Computed values

Calculations on CuPt6La2B (space group R-3m) with DFT-r2SCAN yield an unscreened Drude plasma energy of 3.28 eV, a minimum Drude plasma frequency over polarization directions of 2.50 eV, a first (lowest) plasmon energy of 12.05 eV, an αs (opaque sample) of 45 %, a visible light transmission (VLT) through a 10 nm film of 22 % and a hyperbolic spectral bandwidth Δ(ħω) of 0.00 eV. With DFT-r2SCAN, we obtain for MnTi2Ge2 (space group P4/mbm) an unscreened Drude plasma energy of 3.04 eV, a first (lowest) plasmon energy of 18.28 eV, an αs (opaque sample) of 47 %, a visible light transmission (VLT) through a 10 nm film of 26 %, a hyperbolic spectral bandwidth Δ(ħω) of 0.00 eV and a mean interband ε″ (800–2500 nm) of 32. With DFT-r2SCAN, we obtain for Ag7Te (space group Fm-3m) an unscreened Drude plasma energy of 5.16 eV, a negative of the ratio of the real to the imaginary part of the permittivity at 633 nm of 1.5, an αs (opaque sample) of 26 %, a visible light transmission (VLT) through a 10 nm film of 35 % and a mean interband ε″ (800–2500 nm) of 59. With DFT-r2SCAN, we obtain for Pd3Mg2Si (space group Cmmm) an unscreened Drude plasma energy of 6.25 eV, a minimum Drude plasma frequency over polarization directions of 6.01 eV, a first (lowest) plasmon energy of 16.20 eV, a negative of the ratio of the real to the imaginary part of the permittivity at 633 nm of 1.4, an αs (opaque sample) of 30 % and a visible light transmission (VLT) through a 10 nm film of 53 %. With DFT-r2SCAN, we obtain for In5CoTm (space group P4/mmm) an unscreened Drude plasma energy of 4.43 eV, a minimum Drude plasma frequency over polarization directions of 3.57 eV, a first (lowest) plasmon energy of 12.62 eV, an αs (opaque sample) of 39 %, a visible light transmission (VLT) through a 10 nm film of 11 % and a hyperbolic spectral bandwidth Δ(ħω) of 0.00 eV. Calculations on Ni2CoMn (space group P4/mmm) with DFT-r2SCAN yield an unscreened Drude plasma energy of 6.29 eV, a minimum Drude plasma frequency over polarization directions of 6.21 eV, a first (lowest) plasmon energy of 7.69 eV, an αs (opaque sample) of 38 %, a visible light transmission (VLT) through a 10 nm film of 17 % and a hyperbolic spectral bandwidth Δ(ħω) of 0.00 eV. Calculations on Ir6CrW (space group P4/mmm) with DFT-r2SCAN yield an unscreened Drude plasma energy of 5.90 eV, an αs (opaque sample) of 34 %, a visible light transmission (VLT) through a 10 nm film of 9 %, a hyperbolic spectral bandwidth Δ(ħω) of 0.00 eV and a mean interband ε″ (800–2500 nm) of 48. Calculations on Ti2TaFe3 (space group P4/mmm) with DFT-r2SCAN yield an unscreened Drude plasma energy of 3.60 eV, a minimum Drude plasma frequency over polarization directions of 1.88 eV, a first (lowest) plasmon energy of 16.32 eV, an αs (opaque sample) of 43 %, a visible light transmission (VLT) through a 10 nm film of 16 % and a hyperbolic spectral bandwidth Δ(ħω) of 0.00 eV. Calculations on Ga5Cu (space group I4/mcm) with DFT-r2SCAN yield an unscreened Drude plasma energy of 6.68 eV, a minimum Drude plasma frequency over polarization directions of 5.88 eV, a first (lowest) plasmon energy of 14.39 eV, a negative of the ratio of the real to the imaginary part of the permittivity at 633 nm of 1.1, an αs (opaque sample) of 17 % and a visible light transmission (VLT) through a 10 nm film of 8 %. With DFT-r2SCAN, we obtain for Zn5AuCu2 (space group Fmmm) an unscreened Drude plasma energy of 8.65 eV, a minimum Drude plasma frequency over polarization directions of 8.58 eV, a first (lowest) plasmon energy of 11.79 eV, a negative of the ratio of the real to the imaginary part of the permittivity at 633 nm of 0.93, an αs (opaque sample) of 21 % and a visible light transmission (VLT) through a 10 nm film of 22 %. With DFT-r2SCAN, we obtain for GaAu2Sc3 (space group P4/mmm) an unscreened Drude plasma energy of 4.21 eV, a minimum Drude plasma frequency over polarization directions of 3.53 eV, a first (lowest) plasmon energy of 12.57 eV, a negative of the ratio of the real to the imaginary part of the permittivity at 633 nm of 0.19, an αs (opaque sample) of 44 % and a visible light transmission (VLT) through a 10 nm film of 34 %. Calculations on V4SnGeN2 (space group P-6m2) with DFT-r2SCAN yield an unscreened Drude plasma energy of 3.31 eV, a minimum Drude plasma frequency over polarization directions of 1.91 eV, a first (lowest) plasmon energy of 16.60 eV, a negative of the ratio of the real to the imaginary part of the permittivity at 633 nm of 0.07, an αs (opaque sample) of 44 % and a visible light transmission (VLT) through a 10 nm film of 27 %. With DFT-r2SCAN, we obtain for Ni9SiSb2 (space group P4/mmm) an unscreened Drude plasma energy of 3.24 eV, a minimum Drude plasma frequency over polarization directions of 2.84 eV, a first (lowest) plasmon energy of 17.80 eV, a negative of the ratio of the real to the imaginary part of the permittivity at 633 nm of 0.52, an αs (opaque sample) of 39 % and a visible light transmission (VLT) through a 10 nm film of 25 %. With r2SCAN+rVV10, we obtain for ordered TiTe0.5Se1.5 (space group Pm) an unscreened Drude plasma energy of 1.65 eV, a minimum Drude plasma frequency over polarization directions of 0.64 eV, a first (lowest) plasmon energy of 6.79 eV, an αs (opaque sample) of 57 %, a visible light transmission (VLT) through a 10 nm film of 50 % and a hyperbolic spectral bandwidth Δ(ħω) of 0.00 eV. With DFT-r2SCAN, we obtain for CaAu4In (space group Cmmm) an unscreened Drude plasma energy of 6.29 eV, a minimum Drude plasma frequency over polarization directions of 5.55 eV, a first (lowest) plasmon energy of 11.18 eV, a negative of the ratio of the real to the imaginary part of the permittivity at 633 nm of 0.80, an αs (opaque sample) of 28 % and a visible light transmission (VLT) through a 10 nm film of 27 %. With DFT-r2SCAN, we obtain for InPtRhSc (space group I-4m2) an unscreened Drude plasma energy of 5.06 eV, a minimum Drude plasma frequency over polarization directions of 2.72 eV, a first (lowest) plasmon energy of 12.76 eV, a negative of the ratio of the real to the imaginary part of the permittivity at 633 nm of 0.02, an αs (opaque sample) of 42 % and a visible light transmission (VLT) through a 10 nm film of 27 %.